Computed values

Within HSE06 on r²SCAN geometries, a Ga atom (bonded to 4 O; 3.85 Å from the defect) at an O vacancy (charge 0; the missing O was bonded to 2 Ga and 1 Zn; nearest metals Ga at 1.6 Å, Ga at 1.7 Å, Zn at 2.6 Å, Ga at 3.3 Å and Zn at 3.5 Å) in low-density amorphous InGaZnO4 (5.24 g/cm³) (remark: such values missed their lab check; a learned potential made the glass) is found to have a gallium-71 quadrupolar coupling C_Q of 14.2 MHz.